Calculated properties

formula, case, theory, remark, "log10 per-bond rate (s⁻¹, equilibrated with 1 bar of gas, 25 °C)"
La2Si2O7 in the amorphous state, "reaction Si-O + NH3 → Si-NH2 + H-O of one molecule with one Si-O bond, attack at Si 4-fold coordinated by O, leaving O linked to 1 Si and 2 La at 86° and 165° to the reacting bond, one 1.64 Å bond chosen for low product energy", transition-state theory on r2SCAN+rVV10, "not checked against measurements; a learned potential made the glass; other bonds change too; may be several orders of magnitude too high; the search is unsure in glasses with a metal; rough, as the saddle's unstable mode wasn't resolved; no tunnelling or back reaction", -35.2